DFT results

A metal with a share of the trapped electrons at an O vacancy (charge 0) in low-density non-crystalline InGaZnO<sub>4</sub> (mass density 5.53 g/cm³) was studied in HSE06 ΔSCF on r2SCAN geometries (remark: not checked against measurements; a learned potential made the glass; some sites may ionize in a larger cell), where its Zn 2p BE shift vs. the defect-free film's Zn mean (average of 11 Zn sites) equals 0.06 eV, its Zn 2p CLS (min. of 11 Zn sites, site BE minus average Zn BE in the defect-free film) equals -0.46 eV, its Zn 2p BE shift vs. the defect-free film's Zn mean (highest of 11 sites occupied by Zn) equals 0.52 eV, its 1-sigma scatter of the Zn 2p core-electron binding energy shift (ΔCEBE) across 11 sites where the atom concerned is zinc equals 0.31 eV, its mean Zn 2p core-level binding-energy shift over the 5 sites bonded to 2 O (relative to the Zn mean in the defect-free film) equals 0.32 eV and its mean Zn 2p core-level binding-energy shift over the 6 sites bonded to 3 O (relative to the Zn mean in the defect-free film) equals -0.15 eV.